Computed values

ScTiN2 (space group I41/amd) | r²SCAN | magnetization M: 0.00 Bohr magnetons per atom
Li2EuS2 (space group P-3m1) | r²SCAN (remark: the magnetic order is undecided) | magnetization M: 1.40 Bohr magnetons per atom
Sr4CoNbO8 (space group Cmmm) | r2SCAN+U | magnetization M: 0.00 Bohr magnetons per atom
NiBN (space group P-3m1) | r²SCAN (remark: the magnetic order is undecided) | magnetization M: 0.25 Bohr magnetons per atom
Cs4AuH3 (space group Im-3m) | r2SCAN+rVV10 | magnetization M: 0.00 Bohr magnetons per atom
Hf2Ni2Pb (space group Cmmm) | r²SCAN | magnetization M: 0.00 Bohr magnetons per atom
PbFCl-type NdSeF | r²SCAN (remark: 4f moments left out) | magnetization M: 0.00 Bohr magnetons per atom
Pr4Zn2P2O5 (space group R-3m) | r²SCAN (remark: 4f moments left out) | magnetization M: 0.00 Bohr magnetons per atom
Ba3Ta2O7 (space group I4/mmm) | r²SCAN | magnetization M: 0.00 Bohr magnetons per atom
BiBr3 (space group C2/m) | r2SCAN+rVV10 | magnetization M: 0.00 Bohr magnetons per atom
K2Pd7Sb2 (space group P321) | r2SCAN+rVV10 | magnetization M: 0.00 Bohr magnetons per atom
palmierite-type Sr3V2O8 | r2SCAN+rVV10 | magnetization M: 0.00 Bohr magnetons per atom